Simulation summary

With r2SCAN, we obtain for CuZnAl$_4$ (#141) an unscreened free-electron (Drude) plasma energy of 6.62 eV, a first (lowest) plasmon energy of 15.28 eV, a total solar absorptance of an opaque surface of 37 %, a visible light transmittance of a 10 nm film of 14 %, a width of the hyperbolic region of 0.00 eV and an average interband ε₂ between 800 and 2500 nm of 14.
Calculations on AcHg$_2$Al$_2$ (#129) with r2SCAN yield a total DOS at the Fermi energy calculated with SOC of 0.29 per eV per atom.
Calculations on Mn$_5$CrO$_8$ (#12) with r2SCAN+U yield a stiffness coefficient c$_{44}$ of 34.2 GPa, a stiffness coefficient c$_{55}$ of 55.4 GPa, a stiffness coefficient c$_{66}$ of 54.7 GPa, a stiffness coefficient c$_{15}$ of -16.3 GPa, a stiffness coefficient c$_{25}$ of 15.1 GPa and a stiffness coefficient c$_{35}$ of -13.6 GPa.
With r2SCAN, we obtain for Mg$_2$Au$_4$ZnIn (#166) a bulk modulus B$_0$ of 103 GPa.
With r2SCAN+rVV10, we obtain for CaPb2P2 (P63/mmc) an E$_{form}$ of -0.58 eV/atom.
Calculations on Rb$_3$CeU$_2$Se$_6$ (#12) with r2SCAN+rVV10 yield a magnitude of the Ce spin magnetic moment with spin-orbit coupling of 1.09 Bohr magnetons, a magnitude of the U spin magnetic moment with spin-orbit coupling of 2.53 Bohr magnetons and a net μ$_{spin}$ (SOC) of 6.77 μB per formula unit.
With r2SCAN, we obtain for Ag$_2$MgF$_5$ (#60) a stiffness coefficient c$_{44}$ of 9.4 GPa, a stiffness coefficient c$_{55}$ of 23.2 GPa and a stiffness coefficient c$_{66}$ of 19.3 GPa.
Calculations on Zr$_2$MnFe (#123) with r2SCAN yield a real dielectric function ε$_1$(633 nm) of 0.77 and an Im(ε) at 633 nm of 13.
Calculations on ordered Mo$_2$In$_{0.5}$Al$_{0.5}$C (#187) with r2SCAN yield a reflectivity (450 nm) of 45 %, a reflectivity (550 nm) of 40 %, a reflectivity (633 nm) of 56 % and a reflectivity (650 nm) of 58 %.
Calculations on SrMoO3 (P4/mmm) with r2SCAN+U yield a stiffness coefficient c$_{11}$ of 322 GPa, a stiffness coefficient c$_{12}$ of 105 GPa, a stiffness coefficient c$_{13}$ of 90.9 GPa, a stiffness coefficient c$_{33}$ of 441 GPa, a stiffness coefficient c$_{44}$ of 70.5 GPa and a stiffness coefficient c$_{66}$ of 67.0 GPa.
With r2SCAN, we obtain for Sc6Pt5Sn (P2/m) a real dielectric function ε$_1$(633 nm) of -4.2 and an Im(ε) at 633 nm of 8.9.
Calculations on YZnInTe3 (P21/m) with r2SCAN+rVV10 yield an average Y Bader charge of 1.83 e, an average Zn Bader charge of 0.54 e, an average In Bader charge of 0.59 e and an average Te Bader charge of -0.99 e.
Calculations on Zr$_4$NbAl$_3$ (#123) with r2SCAN yield a magnitude of e²qQ/h at the Nb site of 54.3 MHz and a frequency of the uppermost Nb NQR line of 9.05 MHz.
Calculations on Ag$_3$Cr(PO$_4$)$_2$ (#12) with r2SCAN+U yield a 4d orbital population per Ag atom (occupied states) of 9.9, a normalized first moment of the occupied Ag 4d projected density of states about the VBM of -1.86 eV, a 3d orbital population per Cr atom (occupied states) of 4.0, a normalized first moment of the occupied Cr 3d projected density of states about the VBM of -2.48 eV, a 3p orbital population per P atom (occupied states) of 1.1 and a normalized first moment of the occupied P 3p projected density of states about the VBM of -6.13 eV.
Calculations on Sr3Ag4Au2 (C2/m) with r2SCAN yield a shortest Ag–Ag distance of 2.72 Å, an Ag–Au nearest-neighbor distance of 2.75 Å, a Sr–Ag nearest-neighbor distance of 3.34 Å and a Sr–Au nearest-neighbor distance of 3.35 Å.
Calculations on C$_6$H$_4$ClN$_3$O$_4$ (#4) with r2SCAN+rVV10 yield an energy above the ground-state hull of 546 meV/atom, a cohesive energy E$_c$ of 4.75 eV/atom and a mass density of 1.89 g cm⁻³.
Calculations on Ag$_2$InSbSe$_4$ (#119) with HSE06 yield a calculated band gap including spin-orbit coupling of 0.00 eV.
Calculations on RbNaZrS$_3$ (#15) with r2SCAN+rVV10 yield a V$_{zz}$ at the Rb nucleus of 2.80 ×10²¹ V/m², a quadrupole asymmetry parameter for rubidium of 0.64, a magnitude of e²qQ/h at the Rb site of 9.05 MHz, a frequency of the uppermost Rb NQR line of 4.82 MHz, a V$_{zz}$ at the Na nucleus of -0.29 ×10²¹ V/m² and a quadrupole asymmetry parameter for sodium of 0.66.
With r2SCAN, we obtain for TaNbO$_5$ (#62) a 5d orbital population per Ta atom (occupied states) of 2.4, a normalized first moment of the occupied Ta 5d projected density of states about the VBM of -3.10 eV, a 4d orbital population per Nb atom (occupied states) of 2.4, a normalized first moment of the occupied Nb 4d projected density of states about the VBM of -3.63 eV, a 2p orbital population per O atom (occupied states) of 4.8 and a normalized first moment of the occupied O 2p projected density of states about the VBM of -2.15 eV.
With r2SCAN, we obtain for YSc3Hf (P-1) a V/N of 25.7 Å3/atom.
With r2SCAN, we obtain for NbRh$_2$Al$_3$ (#123) a 400–700 nm absorption cross section per volume of a sphere in water in the small-particle limit of 16 μm²/μm³ and a 700–1350 nm absorption cross section per volume of a sphere in water in the small-particle limit of 5.3 μm²/μm³.
With r2SCAN+U, we obtain for FeP2TeO8 (P-1) a CBM effective mass of 2.40 mₑ.
With r2SCAN+rVV10 shifted to the HSE06 gap, we obtain for Ag2 Br8 Th1 (C2/m) a refractive index extrapolated to infinite wavelength of 2.00, a clamped-ion dielectric permittivity ε(∞) of 3.98, an index of refraction n for 589 nm light of 2.11, a long-wavelength birefringence of 0.347, an optical birefringence at 589 nm of 0.498 and a photon energy at which the direct absorption coefficient reaches 1 μm⁻¹ of 2.72 eV.
Calculations on Mn$_2$(SO$_4$)(OH)$_2$ (#15) with HSE06 yield a max abs(m) in Mn atomic spheres of 4.22 Bohr magnetons.
With r2SCAN, we obtain for SrAl$_2$O$_4$ (#178) a band gap pressure coefficient of 46.5 meV/GPa, a calculated V(dE_g/dV) of -4.46 eV, a calculated logarithmic volume derivative of the minimum direct bandgap of -4.46 eV and a bulk modulus of elasticity of 95.8 GPa.
With r2SCAN, we obtain for Hf$_6$IrN (#2) a total DOS at the Fermi energy calculated with SOC of 0.46 per eV per atom and a spin-orbit-corrected cohesive energy E$_{coh}$ of 6.66 eV/atom.
With r2SCAN+U+rVV10, we obtain for TlFe$_2$AuI$_8$ (#12) a calculated energy band gap of 0.49 eV.
Calculations on Y$_5$TiAs$_6$ (#12) with r2SCAN yield an average interband ε₂ between 800 and 2500 nm of 8.4.
With r2SCAN, we obtain for YMnAl$_{11}$ (#12) (remark: metallic, and in good metals electrons carry most of the heat) a K/μ of 1.86, a speed of longitudinal sound waves of 6.63 km s⁻¹, a transverse acoustic velocity of 3.71 km s⁻¹, a mean sound velocity v$_m$ of 4.13 km s⁻¹, a θ$_D$ of 481 K and a glass limit of κ$_{lat}$ of 1.2 W/m-K.
With r2SCAN, we obtain for Y$_2$FeNiC (#123) a ρλ figure of merit along the worst transport axis of 33.3 ×10⁻¹⁶ Ω m².
Calculations on Ni$_3$RhGa$_4$ (#146) with r2SCAN yield an unscreened free-electron (Drude) plasma energy of 4.07 eV, a lowest bare plasma energy over all polarisations of 3.93 eV, a first (lowest) plasmon energy of 17.83 eV, a total solar absorptance of an opaque surface of 46 %, a visible light transmittance of a 10 nm film of 24 % and a width of the hyperbolic region of 0.00 eV.
Calculations on CuCo$_2$O$_4$ (#141) with r2SCAN+U yield an electron density-of-states effective mass of 3.1 mₑ, a N$_C$ (300 K) of 1.4e+20 per cm³, an energy offset of the next same-spin conduction band of 0.43 eV, an exchange splitting between the conduction band minima of the two spin channels of 1.76 eV, an effective mass (holes) of 3.5 mₑ and a hole DOS effective mass of 8.3 mₑ.